First-principles data

Task: estimate the DFT-r2SCAN result for a (010) film of Hf2S3 (about 11 Å thick, with Se for the outermost S).
Answer: work function φ 4.03 eV

Q: What does DFT-PBEsol give for a neutral native Li interstitial (Liᵢ) in Li₂CaGe (Fm3̄m) (supercell of 64 atoms)?
A: The average DOS within approximately ±0.4 eV of the Fermi level is 0.183 states/eV per atom.

Q: What does DFT-r2SCAN give for In₃Ga₃NP₄As (P1)?
A: The electron effective mass m* is 0.08 m_0.

Q: What does DFT-HSE06 give for a neutral Nb-site vacancy (VNb) (site 3 of 3) in Hf₅Nb₃CN₇ (Pm) (32-atom supercell, elemental reference states) (remark: doubtful: it includes the strain energy of another functional's geometry)?
A: The formation energy is 0.47 eV.

Q: What does DFT (LDA) give for a substitutional Si impurity at the Ga site (SiGa) (site 2 of 2) in InGa₄Te₇ (Pmn2₁) (1 in every 8 substituted)?
A: The substitution energy E_sub is 0.53 eV.

Q: What does DFT-r2SCAN give for a substitutional Ag impurity at the Cu site (AgCu) in Cu₂SiTe₄ (P4̄2m) (1 in every 8 substituted)?
A: The unit-cell parameter c is 5.498 Å, the ⟨d_NN⟩ (dopant site, 4-fold coordination) is 2.740 Å and the volume change per atom is 1.597 %.

Task: estimate the HSEsol result for the (110) Rh₄CoNi₅ surface (C2/m) (film 10.5 angstroms in thickness).
Answer: theoretical bandgap energy 0.00 eV

Task: estimate the DFT-r2SCAN result for a neutral Te vacancy (next to 6 Y) in CaY2Te3 (P-3m1) (24-atom cell, from the pure elements) (remark: doubtful).
Answer: formation energy 3.92 eV

Task: estimate the DFT-PBEsol result for FeCo₂Ge₂ (Pmma).
Answer: average DOS within approximately ±0.4 eV of the Fermi level 0.861 states/eV per atom, spin polarization ratio near the Fermi energy -29.85 % and largest atomic spin magnetic moment 2.276 μB

Task: estimate the DFT-r2SCAN result for a neutral Al-on-Au antisite (AlAu) (12-fold site) in Au₄Ag₃Al (P4/mmm) (supercell of 32 atoms).
Answer: mean outward NN displacement Δr around the defect -0.026 Å and maximum host-atom displacement 0.043 Å

Q: What does DFT-r2SCAN give for Ca₃CdZn₂N₂As₂ (Pm)?
A: The density is 4.765 g/cm3, the average nearest-neighbor distance is 2.213 Å, the unit cell dimension a is 6.677 Å, the lattice constant b is 3.823 Å, the unit-cell parameter c is 7.735 Å and the β (conventional cell) is 107.1 deg.

Q: What does DFT-HSE06 give for the (101̄0) KCrS₂ surface (P3̄m1) (film 6.2 angstroms in thickness)?
A: The E_surf is 0.51 J/m2.

Task: estimate the DFT-HSE06 result for a neutral native Bi interstitial (Biᵢ) in Sr₂AuBiO₆ (C2/m) (supercell of 50 atoms).
Answer: theoretical largest spacing between adjacent energy levels near the Fermi level 1.276 eV, theoretical HOMO-LUMO energy gap ΔE_HL 0.960 eV, total spin moment per cell 1 μB and largest atomic spin magnetic moment 0.191 μB

Q: What does r2SCAN+SOC give for the (100) surface of Ta4Ga2N (Pbam) (3.6 Å film)?
A: The average DOS within approximately ±0.2 eV of the Fermi level is 1.075 states/eV per atom.

Task: estimate the rVV10 result for TaMoTe4 (Pmn21).
Answer: formation energy -0.23 eV atom⁻¹

Q: What does PET-OMat-S (machine-learned potential) give for Pb₄CdTeSSe₃ (Pm)?
A: The formation energy is -0.50 eV atom⁻¹.